Crystal & Symmetry & System & Method & Remark & Result \\
\hline
gaseous InH2(OH) & - & name: dihydrido(hydroxo)indium & binary-encounter-Bethe (BEB) theory on Hartree-Fock orbitals with an ωB97M-V threshold & not checked against measurements & peak value of the total electron ionisation cross-section Q$_{ion}$ 6.53 Å²; electron ionization (EI) cross-section peak energy 84 eV \\
loss of neutral OH on electron ionization of gas-phase Y(OH) to leave Y⁺ and 2 free electrons & - & - & ωB97M-V//ωB97X-D3(BJ) & not checked against measurements; a ground state's spin is unsure; spin-contaminated & thermochemical threshold E$_{th}$(0 K) 11.75 eV \\
dissociation of adsorbed PH into adsorbed H and P on Mo(110) & - & - & r²SCAN+rVV10//rev-vdW-DF2 & not checked against measurements & reaction energy for separately adsorbed reactants and products -0.80 eV \\
gaseous GeFCl3⁻ & - & doublet, anion of: trichlorofluorogermane & ωB97X-D3(BJ) & - & zero-point energy correction 0.139 eV; lowest harmonic vibrational frequency 56 cm^-1; highest normal-mode frequency (harmonic) 645 cm^-1 \\
hexagonal cobalt (Co) & P6$_3$/mmc & unsupported nanowire of diameter 0.86 nm with its axis along [10$\bar{1}$0], made, 24 atoms per repeat & RPBE on rescaled PBEsol geometries & a lower magnetic state may have been missed & Fermi-level DOS per atom 1.42 states/(eV atom) \\
indium zinc oxide (amorphous, 1 In per 2 Zn) & - & O atom (bonded to 2 In and 1 Zn; 2.31 Å from the defect) at an O vacancy (charge +2; the missing O was bonded to 1 In and 3 Zn; nearest metals In at 2.3 Å, Zn at 2.4 Å, Zn at 2.5 Å, Zn at 2.7 Å and Zn at 3.3 Å) & HSE06 on r²SCAN geometries & such values missed their lab check; a learned potential made the glass & oxygen-17 quadrupolar coupling C_Q 5.08 MHz \\
the reaction SiI2N(CH3)2* → N(CH3)2* + SiI2* on Si-terminated Mo3Si(110) & - & - & r²SCAN+rVV10//rev-vdW-DF2 & the same calculation in rev-vdW-DF2 missed its lab check & intrinsic activation energy of the surface step, from the adsorbed reactant 0.75 eV \\
gas-phase oxidative addition IrCp(CO) + HCl → IrHCpCl(CO) & - & - & r²SCAN-D4//ωB97X-D3(BJ) & the same calculation in ωB97M-V missed its lab check on activation energies; strong spin-orbit coupling is left out & enthalpy barrier at 298 K with respect to the free reactants on the triplet potential energy surface -2.1 kJ mol⁻¹ \\
α-cristobalite SiO$_2$(101) with 4.9 single Si-OH groups per nm² & - & reaction O-H* + AlMe3 → O-AlMe2* + CH4 (first ligand exchange), 1.63 nm² cell & r²SCAN+rVV10 & this method missed its lab check on barriers & E$_a$ (relative to the adsorbed state) 0.49 eV; apparent barrier referenced to separated reactants -0.62 eV; backward barrier from the adsorbed products 2.01 eV \\
SiF adsorbed on the NiSi (010) facet terminated by nickel and silicon (b axis shortest, c axis longest) & - & - & rev-vdW-DF2 & - & q$_{Bader}$(ads) 0.15 e; work function shift on adsorption at 1 adsorbate per 1.16 nm² 0.20 eV; highest-frequency harmonic mode of the adsorbate 824 cm^-1 \\
bare Ru(0001) & - & reaction RuO4 → RuO3* + O* at a full inhibitor layer of 3-hexyne (bound by hexyne → C6H9* + ½ H2; 3.2 per nm²), 1.57 nm² cell, gas at 10 Pa & transition-state theory on optB88-vdW//r²SCAN+rVV10 & not checked against measurements; from a constrained structure, not a true saddle; its electronic state is in doubt; the adsorbed precursor is ionized, so this holds only at about one per cell; the top may be a constrained point on the way into the layer; with estimated vibrations & log₁₀ of the net reaction rate per surface site (s⁻¹) at 150 °C, side reactions ignored 4.3; log₁₀ of the net reaction rate per surface site (s⁻¹) at 250 °C, side reactions ignored 4.3; log₁₀ of the net reaction rate per surface site (s⁻¹) at 350 °C, side reactions ignored 4.2 \\
amorphous InGaZnO_x (In/Ga/Zn molar ratio 2/3/1) & - & O atom (bonded to 1 In and 2 Ga; 2.77 Å from the defect) at an O vacancy holding one H (charge -1; as H on metal; the missing O was bonded to 2 In and 1 Ga; nearest metals Ga at 1.8 Å, In at 2.2 Å, In at 2.2 Å, Ga at 3.4 Å and In at 3.5 Å) & r²SCAN & not checked against measurements; a learned potential made the glass; it may ionize in a larger cell; metals trap two of the electrons, and in HSE06 such forms are almost never as stable as charge +1; includes a lasting rearrangement of the glass; without the cell's charged background, about 0.2 eV higher per unit of positive charge; with the core hole its sign may differ & initial-state O 1s core-level shift (CLS) from the mean O binding energy in the defect-free film -0.20 eV; initial-state chemical shift of the O 1s XPS binding energy from the same atom's defect-free value 0.17 eV \\
amorphous form of InGaZnO$_4$ & - & O vacancy (charge +1; the missing O was bonded to 3 In and 1 Zn; nearest metals In at 1.8 Å, Zn at 1.9 Å, In at 2.5 Å, In at 2.6 Å and Ga at 3.5 Å) & HSE & not checked against measurements; a learned potential made the glass & energy with respect to the mean of the two adjacent charge states (positive means this state is never stable) 0.80 eV \\
peroxide O-O bond arising from self-trapping of holes (net charge +2) in amorphous In-Ga-Zn-O with [In]:[Ga]:[Zn] = 1:4:1 & - & mean over sites at the top of the valence band, Fermi level at the conduction band minimum, against the perfect film & HISS & a learned potential made the glass; not checked against measurements, and a related check on crystals missed & energy of formation for charge state +2 5.02 eV \\
gaseous InMe(dmp) & - & name: (3-dimethylaminopropyl)(methyl)indium & ωB97M-V//ωB97X-D3(BJ) & - & In 5p weight in the hole orbital created by vertical ionization 44 %; In 5s weight in the hole orbital created by vertical ionization 24 %; C 2p weight in the hole orbital created by vertical ionization 17 %; H 1s weight in the hole orbital created by vertical ionization 4 %; proportion of the orbital losing an electron on vertical ionization that is not described by the free atoms' occupied shells 7 %; root-mean-square radius of the orbital emptied on vertical ionisation 2.0 Å \\
amorphous GeS$_2$ network & - & one H2 molecule, at one cell's lowest site, centred 3.26 Å from the nearest atom of the undisturbed glass, closest contact H to S 3.18 Å & rev-vdW-DF2 on r²SCAN+rVV10 geometries & not checked against measurements; a learned potential made the glass & ΔE$_{sol}$ (free gas → dissolved state, negative if exothermic) -0.12 eV \\